## Si(100)-(2×1) with the dangling bond of each dimer atom saturated by H, band of the antisymmetric C-H stretch of CH3 bonded to N (mixed with the antisymmetric C-H stretch of CH3 bonded to C; the higher in wavenumber of 2 such; 2 modes per cell) at the reacting site after the step Si-H* + Mo(NtBu)2(NMe2)2 → Si-Mo(NtBu)2(NMe2)* + HNMe2, in-plane cell area of 1.2 nm²
r²SCAN+rVV10 results
remark: the product may have lower forms
average length of the stretching bonds: 1.091 Å
longitudinal Cartesian force constant between the bonded atoms: 30.4 eV/Å²
relative contribution of the named vibration to the band: 76 %

## In3AlAs4 [P-43m, cubic], Pd in an interstitial position, alloy with ordered site occupancies
r²SCAN+rVV10 results
net atomic charge of Pd from Bader analysis, defect charge state +1: -0.35 e
net atomic charge of Pd from Bader analysis, defect charge state 0: -0.49 e

## non-crystalline In–Ga–Zn oxide with [In]:[Ga]:[Zn] = 1:2:1, O atom (bonded to 1 In and 2 Ga; 2.58 Å from the defect) at an O vacancy with one H 2.3 Å away (charge -1; as H on metal; the missing O was bonded to 1 In, 2 Ga and 1 Zn; the metals nearest to the vacant site are Ga at 1.6 Å, In at 1.7 Å, Ga at 2.5 Å, Zn at 2.6 Å and In at 3.7 Å)
LAK on r²SCAN geometries results
remark: such values missed their lab check; a learned potential made the glass; metals trap two of the electrons, and in HSE06 such forms are almost never as stable as charge +1
¹⁷O quadrupolar coupling constant C_Q: 5.28 MHz

## non-crystalline In–Ga–Zn oxide with [In]:[Ga]:[Zn] = 1:3:2, Zn atom (bonded to 4 O; 3.91 Å from the defect) at interstitial H (charge -1; as H on metal; nearest metals In at 1.8 Å, In at 2.3 Å, Ga at 2.4 Å, Ga at 2.7 Å and Ga at 3.1 Å)
LAK on r²SCAN geometries results
remark: such values missed their lab check; a learned potential made the glass; usually not the lowest form at this charge; includes a lasting rearrangement of the glass; the sign means little, as η is near 1
nuclear quadrupole coupling constant C_Q of ⁶⁷Zn: -24.0 MHz